First-principles data

1. Cl1 H2 Y1 (space group P6/mmm): r2SCAN electron effective mass 0.64 electron masses
2. Pd1 Sb4 Si2 Ti8 (space group C2), neutral interstitial argon atom (Ar_{i}), 30-atom supercell, elemental reference states: rMS-RPBEl (remark: doubtful: it includes the strain energy of another functional's geometry) formation energy 5.93 eV
3. Au4 Sn3 (space group I-43d): PBEsol+D3(BJ) density of states within about 0.4 eV of the Fermi level 0.364 states/eV per atom
4. rhombohedral Bi2Te3 (space group R-3m), Sb substituting for Te (3-fold site), 1 in 21: LDA (remark: doubtful: it includes the strain energy of another functional's geometry) substitution energy 0.72 eV
5. Co1 Ni2 Sr1(11-20) (space group R-3m), 4.0 Å thick layer: PBEsol+SOC work function 3.89 eV
6. Sr2PdAg (space group P4/mmm), K substituting for Sr, 1 in 16: r2SCAN lattice constant a 3.793 Å, lattice constant c 7.659 Å, mean distance from the doped site to its 14 nearest neighbours 3.560 Å, change in volume per atom 0.591 %
7. Al2 Ga1 P1 Sb2(010) (space group Cm), 4.2 Å thick layer: HSE06 calculated smallest direct gap 2.209 eV
8. Fe5MnCoNi5 (space group Cm): r2SCAN formation energy -0.05 eV per atom
9. indium(I) tetraiodoindate(III) (space group Pnna), (001) facet, 16.6 Å thick layer: SG4 electron affinity 3.96 eV
10. L12 CrPt3 (space group Pm-3m), tin replacing chromium (Sn_{Cr}), 1-in-8 replacement: N12 (remark: doubtful) net spin moment of the cell 19.04 μB
11. Hf1 Sn1 Zr1(100) (space group Pnma), 11.7 Å thick layer: HISS+SOC density of states within about 0.2 eV of the Fermi level 0.715 states/eV per atom
12. Mg3N2 (space group P63/mmc): HSE06 volume 12.5 Å³ per atom
13. TaNbAs2 (space group Pc): LDA (remark: doubtful: it includes the strain energy of another functional's geometry) formation energy -0.68 eV per atom
14. Ag1 In4 (space group I4/m): HSE06 calculated band gap 0.00 eV
15. Zr3IrRh2Zn3 (space group P31m), neutral Rh vacancy, 27-atom cell: optB88-vdW density of states within about 0.4 eV of the Fermi level 0.760 states/eV per atom
16. O8 Ti3 Zn2 (space group C2/m), neutral missing titanium atom (v_{Ti}) (site 1 of 2), supercell of 26 atoms: r2SCAN net spin moment of the cell 4 μB, largest spin moment on one atom 0.606 μB